Calculated properties

crystal	symmetry	system	method	remark	isotropic ²⁹Si hyperfine coupling a [MHz]	axial ²⁹Si hyperfine coupling b (A∥ = a + 2b) [MHz]
Si	-	sodium interstitial paired with a substitutional gold impurity (Na_i–Au_Si), charge -1, spin 1/2, about C1 symmetry, nucleus: Si with 4 Si at 2.33 to 2.36 Å, 5.94 Å from the atom with the most spin	PBEsol on HSE06 geometries	the isotropic part lacks core polarization	-17.2	-3.19
4H-SiC	P6_3mc	substitutional phosphorus impurity at the carbon site paired with a substitutional beryllium impurity at the silicon site (PC–BeSi), 4H polytype, charge 0, spin 1/2, on the hexagonal site of Si and the quasi-cubic site of C, about C1 symmetry, nucleus: Si with 4 C at 1.86 to 1.90 Å, 4.56 Å from the atom with the most spin	hybrid DFT (HSE06)	the isotropic part lacks core polarization	-9.61	-2.89